InBiSi2O7 (space group C2) by QSGW => optical absorption threshold at 10 per micron 6.803 eV, optical reflectivity at a wavelength of 589 nm 7.888 %, index of refraction n for 589 nm light 1.781, optical constant k at λ = 589 nm 0.000, index of refraction n for 193 nm light 2.205, optical constant k at λ = 193 nm 0.053
Rb2SnCl4I2 (space group I4/mmm) by DFT (PBEsol) => hole effective mass mh* harmonically averaged over directions 1.049 mₑ, median optical transition energy 7.225 eV
Fe3CoMn2 (space group C2/m), +0.8% biaxial strain parallel to (001) by HSE06 hybrid DFT => magnetic moment 2.9 Bohr magnetons per atom
CaIn2CdCl6 (space group R3) by AM05 => enthalpy of formation -1.4 eV per atom
Cu3FeS4 (space group I-42m) by DFT (PBEsol) => bulk modulus K 89 GPa
CoNi (space group Pmma), under an applied pressure of 5 GPa by DFT (PBEsol) => volume per atom 10 Å³ per atom
Y7Ni2TeSe (space group Imm2), uniaxial [001] strain of -1% by DFT (PBEsol) => volume per atom 24 Å³ per atom
MnPdPtO6 (space group P-31m) by HSE06 hybrid DFT (remark: not the ground state) => largest local magnetic moment (spin contribution) 3.185 Bohr magnetons
NaLiMoO4 (space group I-4) by PET-OMat-S (machine-learned potential) => C44 12.95 GPa, Hill-averaged Poisson ratio 0.351, longitudinal wave velocity of the polycrystalline aggregate 3.940 km s⁻¹, transverse elastic wave velocity in the polycrystal 1.886 km s⁻¹, elastic Debye temperature θD 247.5 K
SrHg4Ge3 (space group P4/mmm) by HSE06 hybrid DFT => DOS within ~0.2 eV of EF 0.216 states/eV per atom, isotropic shear modulus μ (Hill approximation) 15.03 GPa, VRH Young's modulus 40.93 GPa, C11 62.45 GPa, C12 45.15 GPa, C13 39.76 GPa
Cd4MgS5 (space group I-4m2) by PET-MAD-S 1.6+D3(BJ) (machine-learned potential) => enthalpy of formation -1.0 eV per atom
CuMnS2 (space group P6_3/mmc) by HSE06 hybrid DFT => magnetic moment 0.5 Bohr magnetons per atom
C5H5FBrN (space group P2_1/m) by r2SCAN+D3(BJ) => calculated bandgap 2.8 eV
C5OsSe5 (space group C2/c), on the lattice of C5FeSe5 by r2SCAN+rVV10 => average electron effective mass 1.84 mₑ
Hf2Ni2Au (space group P4/mbm) by r2SCAN meta-GGA => DOS within ~0.2 eV of EF 0.505 states/eV per atom
HfV2N (space group P4/nmm) by AM05 => DOS within ~0.2 eV of EF 0.808 states/eV per atom
Ba3Al2GeSi (space group C2/c) by r2SCAN meta-GGA => enthalpy of formation -0.5 eV per atom
CsB3S5 (space group P1), -3% uniaxial strain along [100] by MACE-MPA-0 (machine-learned potential) => strain energy 3.508 meV per atom, uniaxial tensile stress (negative in compression) -1.502 GPa
Sr2SbI (space group R-3m) by HSE06 hybrid DFT => bulk modulus K 23 GPa
Mg2La2Sb2As (space group I4/mmm) by r2SCAN+D3(BJ)-ATM => DOS within ~0.2 eV of EF 0.363 states/eV per atom
In2Ga2ZnCuO8 (space group Pm), uniaxial [010] strain of -2% by HSE06 hybrid DFT => largest local magnetic moment (spin contribution) 0.777 Bohr magnetons
K2BaIrO4 (space group I-4m2) by DFT-LDA => magnetic moment 0.0 Bohr magnetons per atom
LiSb3O4Br2 (space group Amm2) by HSE06 hybrid DFT => volume per atom 18 Å³ per atom
KScSeTe (space group R3m) by DFT (PBEsol) => average electron effective mass 0.61 mₑ
inverse spinel Mg2TiO4 (space group Imma), +1.5% biaxial strain in the (001) plane by B3LYP => calculated bandgap 4.6 eV
Y2Cu2S5 (space group P4_2/m) by r2SCAN meta-GGA (remark: without LO-TO splitting) => ω_max(Γ) 336 cm-1
Y2CuAgSe4 (space group C2/m), ordered C2/m structure with 100% unlike-atom pairs by DFT (PBEsol) => hole effective mass mh* harmonically averaged over directions 0.328 mₑ, ΔE vs. Pm order 2.163 meV per atom
Al6C3N2 (space group R-3m), uniaxial [1-100] strain of -0.5% by TPSS => calculated bandgap 0.0 eV
YTiPt6 (space group P4/mmm) by r2SCAN+SOC => volume per atom 16 Å³ per atom
Ag3Sb2 (space group Ibam) by MACE-MPA-0 (machine-learned potential) => volume per atom 24 Å³ per atom
ordered Mg0.25Zn0.75Se (space group P3m1) by PET-OMat-S (machine-learned potential) => bulk modulus K 52 GPa
Pd2Sn3 (space group P6_3/mmc), -3% biaxial strain parallel to (10-10) by r2SCAN+D3(BJ) => volume per atom 21 Å³ per atom